First-principles data

PBEsol on HSE06 geometries run on HfZrO4 (space group Pc), Al on Hf's site next to interstitial H, polar orthorhombic phase, Hf and Zr in alternate (001) planes, charge -1, spin 1/2, about C1 symmetry, nucleus: Zr with 7 O at 2.06 to 2.48 Å, with the most spin (remark: not checked against measurements; this charge is never the stable one) finished: quadrupole coupling eQVzz/h of ⁹¹Zr = 41.8 MHz
r2SCAN on HSE06 geometries run on monoclinic zirconium(IV) oxide, pair made of Ti substituting for Zr and Hf substituting for Zr, charge -2, spin 1, about C1 symmetry, nucleus: Zr with 7 O at 1.98 to 2.32 Å, 3.93 Å from the atom with the most spin (remark: not checked against measurements) finished: quadrupole coupling eQVzz/h of ⁹¹Zr = -32.9 MHz
HSE run on monoclinic HfO2 (space group P21/c), La on Hf's site next to Zr on Hf's site, charge +2, spin 3/2, about C1 symmetry, nucleus: Zr with 7 O at 2.05 to 2.19 Å, part of the defect, 7.86 Å from the atom with the most spin finished: quadrupole coupling eQVzz/h of ⁹¹Zr = 11.2 MHz, field-gradient asymmetry η = 0.88, net spin on the atom (in its Voronoi cell) = -0.027 electrons, net s spin on the atom (in its PAW sphere) = -0.004 electrons, net p spin on the atom (in its PAW sphere) = -0.001 electrons, net d spin on the atom (in its PAW sphere) = -0.021 electrons
PBEsol on HSE06 geometries run on zircon-type ZrSiO4, pair made of P substituting for Si and N substituting for O, charge +1, spin 1/2, about Cs symmetry, nucleus: Zr with 7 O at 2.09 to 2.30 Å and 1 N at 2.26 Å, 2.26 Å from the atom with the most spin finished: quadrupole coupling eQVzz/h of ⁹¹Zr = -19.7 MHz, net spin on the atom (in its Voronoi cell) = -0.006 electrons